Simulation summary

Calculations on chalcopyrite AlAgS₂ in I4̄2d with AM05 yield an E_f of -0.7 eV/atom.

With MACE-MPA-0 (machine-learned potential), we obtain for Fe2Rh5Cu in I4/mmm an E_f of 0.0 eV/atom.